According to r2SCAN + Landauer transport, Mn substituting for Cu at the (211) twin boundary in θ-CuAl2 (solute coverage 1.36 atoms/nm²) (remark: this method missed its lab check on pure metals' clean boundaries; may include another fault beside the boundary; what a magnetic solute adds depends strongly on the functional; the functionals differ on the solute's moment; may not be converged) has a specific resistance of the spin-up channel of 1.94 fΩ m² and an AR_↓ of 2.04 fΩ m².
At the r2SCAN + Landauer transport level, Co substituting for Al at the Σ3 (111)[1-10] symmetric tilt grain boundary in CsCl-type NiAl (3.52 solute atoms per nm²) (remark: this method missed its lab check on pure metals' clean boundaries; what a magnetic solute adds depends strongly on the functional; may not be converged) shows a specific resistance of the spin-up channel of 1.85 fΩ m² and an AR_↓ of 2.29 fΩ m².